| Compound | Symmetry | Theory | Result |
|---|---|---|---|
| Co7Lu2 | R-3m, no. 166 | r2SCAN | energy of formation -0.14 eV/atom |
| NbAcBa2O6 | R-3, no. 148 | r²SCAN shifted to the HSE06 gap | refractive index at 589 nm (across c) 2.09; refractive index at 589 nm (along c) 2.07 |